{"formula": "gaseous RhOI2", "case": "name: diiodooxorhodium", "xc": "G0W0@ωB97X-D3(BJ)//ωB97X-D3(BJ)", "remark": "not checked against measurements", "ionization energy of occupied level 1, counted from the highest, degenerate levels grouped [eV]": 9.3, "ionization energy of occupied level 2, counted from the highest, degenerate levels grouped [eV]": 9.5, "ionization energy of occupied level 3, counted from the highest, degenerate levels grouped [eV]": 9.7, "ionization energy of occupied level 4, counted from the highest, degenerate levels grouped [eV]": 10.0, "ionization energy of occupied level 5, counted from the highest, degenerate levels grouped [eV]": 10.1, "ionization energy of occupied level 6, counted from the highest, degenerate levels grouped [eV]": 10.5}
{"formula": "Si-terminated CoSi2(111)/Ta-terminated TaN(0001) (WC type) coincidence interface with Zr on the Co site", "case": "Γ = 1/0.86 atoms/nm², 7:12 interface supercell, twisted by 10.9°, TaN lattice strained -2.2% and -2.2%", "xc": "r2SCAN", "remark": "not checked against measurements; an idealized interface, with no sites tried inside the TaN; the conductor would break within itself first", "free-surface segregation energy from its most stable form, off the lattice sites beside an empty Co site, in bulk CoSi2 (negative if bound) (solute on the TaN fracture surface) [eV]": -1.52}
{"formula": "corundum (aluminum oxide)", "case": "H at an interstitial site next to Mg at the Al position, spin-polarized, total moment 1 μB at charge state +1 and 0 μB at charge state 0, not the lowest-energy structure but a metastable one at charge state +1", "xc": "DD-r²SCAN", "remark": "one charge is never the lowest (negative U); such values missed their lab check", "vertical emission energy for radiative capture of an electron by the defect in charge state +1 [eV]": 6.96, "E_abs for hole photoemission to the valence band from q = +1 (vertical) [eV]": 3.19}
{"formula": "C2H6 on clean Al(111)", "case": "not dissociated, surface concentration 0.91E14 cm-2", "xc": "r²SCAN+rVV10", "work function change upon adsorption [eV]": -0.08}
{"formula": "amorphous indium gallium zinc oxide with an atomic ratio of In:Ga:Zn = 2:3:1", "case": "In atom (bonded to 5 O and 1 H; to 5 O without the defect; 2.00 Å from the defect) at an O vacancy with one H 5.5 Å away (charge +1; as H on metal; the missing O was bonded to 1 In and 2 Ga; the metals nearest to the vacant site are Ga at 1.8 Å, Ga at 2.1 Å, In at 2.3 Å, Ga at 2.8 Å and Ga at 3.3 Å)", "xc": "r2SCAN", "remark": "such values missed their lab check, which had only other elements; a learned potential made the glass", "QCC C_Q for In-115 [MHz]": 84, "EFG asymmetry parameter η": 0.59}
{"formula": "non-crystalline Ga-Zn oxide of metal composition Ga:Zn = 1:2", "case": "Ga atom (bonded to 4 O at 1.84 to 1.92 Å), quenched structure 7, no defects", "xc": "LAK on r²SCAN geometries", "remark": "such values missed their lab check; a learned potential made the glass", "⁷¹Ga NMR quadrupolar coupling parameter C_Q [MHz]": 14.6}
{"formula": "amorphous indium gallium zinc oxide with an atomic ratio of In:Ga:Zn = 3:2:1", "case": "O atom (bonded to 1 In and 2 Zn; 3.78 Å from the defect) at interstitial H (charge +1; as a hydroxyl; nearest metals Ga at 2.4 Å, Zn at 2.4 Å, Zn at 2.6 Å, In at 2.6 Å and In at 2.7 Å)", "xc": "LAK on r²SCAN geometries", "remark": "such values missed their lab check; a learned potential made the glass", "¹⁷O QCC (C_Q) [MHz]": 6.09}
{"formula": "o-hafnia", "sg": "Pca21", "case": "Y at the Hf position, charge +1, spin 1, about C1 symmetry, nucleus: O with 3 Hf at 2.06 to 2.30 Å and 1 O at 2.32 Å, 2.81 Å from the atom with the most spin", "xc": "DD-PBE0 on HSE06 geometries", "remark": "a lower, rearranged state exists; the defect's images may have set the spin's place; the electron may be partly the host's own", "¹⁷O A_iso [MHz]": -21.1, "anisotropic ¹⁷O hyperfine coupling constant b (A∥ = a + 2b) [MHz]": -29.4, "C_Q(¹⁷O) [MHz]": -6.10, "spin density integrated over the atom's Voronoi cell [electrons]": 0.364}
{"formula": "substitutional Pd atom in the top layer of Ta(110)", "xc": "rev-vdW-DF2", "Δz of Pd from the topmost clean-surface atoms (positive outward) [angstrom]": -0.11, "Pd displacement from the ideal lattice site [angstrom]": 0.11, "shortest Pd–Ta distance [angstrom]": 2.71, "Bader net atomic charge Q(Pd) [e]": -1.05, "maximal displacement magnitude among host atoms [angstrom]": 0.04}
{"formula": "Al(CH3)2 adsorbed on Al-terminated γ-TiAl(110) precovered with 3.7 CH3CH(CH3)O per nm²", "case": "periodic surface cell of 1.37 square nanometres", "xc": "rev-vdW-DF2", "remark": "this method missed its lab check on clean surfaces; the layer rearranges into a higher form than its reference, and a lower one may exist; the search may have missed a lower arrangement of the layer", "E_f [reference phases: Al(s), CH4(g), H2(g)] [eV]": 0.18}
{"formula": "reaction between HF and Ga(OH)2(OGaCl2(H2O))(H2O) in water yielding GaFCl2(H2O) and Ga(OH)3(H2O)", "case": "in pure water, 1 M undissociated molecules, continuum solvation only", "xc": "LC-ωPBE-D3(BJ)/SMD//B3LYP-D4", "remark": "checked against only a few measurements; the continuum hydrates HF too weakly", "Gibbs free energy of reaction at 25 °C [kJ/mol]": 8.0}
{"formula": "3C-silicon carbide", "sg": "F-43m", "case": "Zn at the Si position, 3C polytype, charge 0, spin 1, about C3v symmetry, nucleus: Zn with 4 C at 1.96 to 2.09 Å, part of the defect, 2.08 Å from the atom with the most spin", "xc": "r²SCAN on HSE06 geometries", "remark": "the isotropic part lacks core polarization", "⁶⁷Zn isotropic hyperfine interaction A_iso [MHz]": -37.1, "⁶⁷Zn dipolar hyperfine coupling T (A∥ = a_iso + 2T) [MHz]": -5.63}
{"formula": "dried amorphous SiO2, with strained, exposed Si and 1.4 free OH per nm²", "case": "reaction O-H* + SiH3(NiPr2) → O-SiH3* + HNiPr2 (first ligand exchange), 1.45 nm² cell", "xc": "HSE06-D3(BJ)//r²SCAN+rVV10 with a ωB97M-V cluster correction", "remark": "r2SCAN+rVV10 missed its lab check on barriers; one patch of a glass that a learned potential made", "E(TS) − E(separated reactants) [eV]": -0.65, "activation barrier for the reverse reaction, starting from the adsorbed products [eV]": 0.93, "overall energy barrier including desorption (largest rise from any state to a subsequent one) [eV]": 0.72}
{"formula": "cubic boron arsenide", "case": "I at the As position", "xc": "HSE06", "zero-phonon line for hole capture in charge state +1 [eV]": 0.97, "reorganisation energy λ for hole capture by a centre of charge +1 [eV]": 0.24, "⟨ħω⟩ (h⁺ capture, initial q = +1) [meV]": 65, "Huang–Rhys factor S (lower bound, hole capture, q = +1)": 3.6, "classical barrier for nonradiative hole capture in charge state +1 [eV]": 0.56, "PL peak position for radiative hole capture by the +1 charge state [eV]": 0.73}
{"formula": "β-gallium(III) oxide", "sg": "C2/m", "case": "W at the Ga position, charge 0, spin 3/2, on the Ga site with 6 O at a mean 2.00 Å, about Cs symmetry, nucleus: Ga with 6 O at 1.93 to 2.09 Å, 3.13 Å from the atom with the most spin, mean of 2 alike", "xc": "r²SCAN on HSE06 geometries", "C_Q(⁶⁹Ga) [MHz]": 11.9, "spin density integrated over the atom's Voronoi cell [electrons]": 0.012}
{"formula": "amorphous In-Ga oxide (In:Ga = 2:1)", "case": "O atom (neighbours Ga at 2.07 Å (which has 6 O), In at 2.11 Å (6 O), In at 2.14 Å (6 O), In at 2.42 Å (7 O); 3.67 Å from the defect) at an O vacancy (charge +2; the missing O was bonded to 2 In and 2 Ga; nearest metals In at 1.8 Å, Ga at 2.1 Å, In at 2.2 Å, Ga at 2.6 Å and Ga at 3.4 Å)", "xc": "LAK with a full core hole on r²SCAN geometries", "remark": "such values missed their lab check; a learned potential made the glass; includes a lasting rearrangement of the glass", "O K-edge NEXAFS onset shift referenced to the same atom without the defect [eV]": 0.40, "O K-edge NEXAFS centroid shift referenced to the same atom without the defect [eV]": -0.10}